rev-vdW-DF2//r2SCAN+rVV10 gives the reaction Zr* + 4 F* + NH3(g) → Zr vacancy + ZrF4(NH3)(g) at a top Zr atom (originally bonded to 6 F) on (100) face of β-ZrF4 (A = 1.54 nm² per surface cell) (remark: not checked against measurements) an energy change of the overall reaction per etched atom of 1.63 eV.
ωB97M-V/SMD//B3LYP-D4 predicts that the first transition state in the aqueous cleavage of the Si-F bond of Si(OH)2F-F by water (3 further explicit waters, in pure water, associative path; at this point: Si-O forms) has a bond order (Wiberg) of the Si–F linkage to the departing fragment of 0.61, an IAO partial charge of the central Si of 2.01 e, an IAO charge q(F) of the leaving atom of -0.59 e and a Si-O WBO (bond being formed) of 0.19.
LAK on r2SCAN geometries predicts that a Zn atom (bonded to 4 O; 3.65 Å from the defect) at an O vacancy (charge +2; the missing O was bonded to 1 In, 1 Ga and 1 Zn; nearest metals Zn at 2.0 Å, In at 2.3 Å, Ga at 2.9 Å, Zn at 3.2 Å and Ga at 3.3 Å) in low-density non-crystalline InGaZnO4 (mass density 4.75 g/cm³) (remark: such values missed their lab check; a learned potential made the glass) has a ⁶⁷Zn quadrupolar coupling constant C_Q of 42.5 MHz.
harmonic transition-state theory on optB88-vdW//rev-vdW-DF2 gives the reaction CH3CH* → CH2CH* + H* on Al-terminated γ-TiAl(110) (remark: the same calculation in rev-vdW-DF2 missed its lab check on barriers) a log10 of the rate constant of the forward reaction in s⁻¹ at 200 °C of 2.6, a log10 of the rate constant of the forward reaction in s⁻¹ at 300 °C of 4.3, a log10 of the rate constant of the forward reaction in s⁻¹ at 400 °C of 5.6 and a 300 °C reverse rate constant per site at unit coverages, log10(k/s⁻¹) of 4.2.
ωB97M-V//ωB97X-D3(BJ) predicts that gaseous ZnEt(AsH3) (name: (arsine)(ethyl)zinc) (remark: not checked against measurements) has an adiabatic EA with the anion optimized to a complex of weakly interacting fragments of 0.89 eV.
PBE0-D3(BJ)//ωB97X-D3(BJ) gives gaseous As(tBu)Cl2 (name: (tert-butyl)dichloroarsine) (remark: not checked against measurements) an adiabatic ionisation energy of 8.62 eV, an adiabatic electron affinity (AEA) of 1.27 eV and a VDE of the anion of 2.96 eV.
DFT (r2SCAN) gives W at the Rh(111)/3C-SiC(111) coincidence interface with Si-terminated SiC (A = 0.75 nm² per solute, coincidence lattice of 4:3 surface meshes, azimuthal rotation 30°, SiC strained by 0.7% and 0.7%) (remark: this method missed its lab check; an idealized interface, with no sites tried inside the SiC; the conductor would break within itself first; includes a transfer of charge that parted faces wouldn't have) a Δ(2γ_int) per solute atom in the Rice-Wang model, solute on the SiC fracture surface (negative = embrittling) of 3.50 eV and a solute effect on work of separation, ΔW_sep per unit area, solute on the SiC cleavage surface of 0.75 J m⁻².
transition-state theory on r2SCAN+rVV10 predicts that (2,4-dimethylpentadienyl)(ethylcyclopentadienyl)ruthenium adsorbed on a full inhibitor layer of acetic acid (bound by AcOH + NH2* → C2H3O2* + NH3; 4.3 per nm²), less one molecule per cell, on a-Si3N4 surface bearing 4.3 NH2 groups and 4.3 NH groups per nm² (supercell area 1.16 nm², p_gas = 10 Pa) (remark: not checked against measurements; one patch of a glass that a learned potential made; the slab has a lower form; with estimated vibrations) has a log10(equilibrium coverage) of the molecularly adsorbed species at 250 °C, as a fraction of sites and with reactions neglected of -6.1.
PBEsol on r2SCAN geometries gives tin diffusion by exchange with a vacancy in ruthenium aluminide (Pm-3m) (on the Al sublattice, in a pair with one Al vacancy) (remark: not checked against measurements; a structure wasn't relaxed in its final electronic state; the vacancy wasn't relaxed in its final electronic state) a vacancy–solute binding energy, positive for attraction of 0.34 eV.
rev-vdW-DF2 predicts that the reaction RuH2(PF3)4* + H* → RuH(PF3)4* + H2* on Ru/Si-terminated CsCl-type RuSi(110) (remark: this method puts whole depositions too far uphill) has a reaction energy with each species adsorbed separately of -0.06 eV.
transition-state theory on ωB97M-V//PBE0-D3(BJ) gives the gas-phase reaction Ga(acac)3 + H2O → Ga(OH)(acac)2 + Hacac (acac: acetylacetonato) (remark: not checked against measurements; a lower saddle may have been missed; the barrier from the reactants' complex may be much higher) a log10 of the pseudo-first-order rate constant in s⁻¹ at 100 Pa of co-reactant and 200 °C of -6.7, a log10 of the pseudo-first-order rate constant in s⁻¹ at 100 Pa of co-reactant and 300 °C of -5.1 and a log10 of the pseudo-first-order rate constant in s⁻¹ at 100 Pa of co-reactant and 400 °C of -4.0.
DFT (PBEsol) predicts that the band of the bend of OH bonded to two Hf (mixed with the skeletal bend at OH bonded to two Hf; symmetric Hf-O stretch of OH bonded to two Hf; the 5th highest in wavenumber of 5 such; 2 modes per cell) at the reacting site after the step O-H* + HfCl4 → O-HfCl3* + HCl on hydroxylated (-111) surface of monoclinic HfO2 with 2.3 terminal OH/nm² and 2.3 bridging OH/nm² (A_cell = 1.3 nm²) (remark: not checked against measurements; the product may have lower forms; less sure, as it couples to atoms that were held; rough, from few k-points) has an IR intensity per cell summed over both in-plane directions of 230 km/mol.
scalar-relativistic PBE0 gives a neutral As atom interacting with a neutral Nb atom in vacuum (lowest-energy electronic solution found, classical scattering integral over the repulsive part of the pair potential, energy as ECM) (remark: not checked against measurements) a diffusion cross section at 100 eV of 4.50 Å², a diffusion cross section at 300 eV of 2.78 Å², a diffusion cross section at 1000 eV of 1.48 Å² and a diffusion cross section at 3000 eV of 0.796 Å².
HSE06 + Boltzmann transport with a constant mean free path gives BaAuSn3 (I4mm) (r2SCAN structure) (remark: not checked against measurements) a three-axis-averaged transverse orbital Δρ/ρ(0) at Bℓ = 100 T nm (ℓ the mean free path) of 1.2 %, a three-axis-averaged transverse orbital Δρ/ρ(0) at Bℓ = 1000 T nm (ℓ the mean free path) of 22 %, an orbital LMR at B × MFP = 100 T nm (mean of three axes) of 0.34 % and an orbital LMR at B × MFP = 1000 T nm (mean of three axes) of 3.6 %.
transition-state theory on r2SCAN+rVV10 gives the reaction O-H* + Ru(EtCp)2 → O-Ru(EtCp)* + EtCpH (Ru(EtCp)2 = bis(ethylcyclopentadienyl)ruthenium) at a full inhibitor layer of trimethoxy(propyl)silane (bound by Si(nPr)(OMe)3 + H* → SiC5H13O2* + CH4O; 1.6 per nm²) on a-Ta2O5 (4.7 OH/nm²) (supercell area 1.27 nm², p_gas = 10 Pa) (remark: not checked against measurements; an unconfirmed saddle; one patch of a glass that a learned potential made; the separated products may be too high; the slab has a lower form; with estimated vibrations) a log10 of the net turnover frequency in s⁻¹ at 150 °C, neglecting competing reactions of -14.6, a log10 of the net turnover frequency in s⁻¹ at 250 °C, neglecting competing reactions of -11.0 and a log10 of the net turnover frequency in s⁻¹ at 350 °C, neglecting competing reactions of -9.0.
optB88-vdW on rev-vdW-DF2 geometries predicts that an ordered monolayer of the thiol C6H5F9S (R-SH → RS* + ½ H2, R = 1H,1H,2H,2H-perfluorohexyl) on (111) face of bare copper (3.04 molecules/nm², 1 per cell) (remark: not checked against measurements; without the metal adatoms that real thiolates bind) has a ΔE_rxn per molecule (vs uncoated surface + gas, negative if favourable) of -1.83 eV.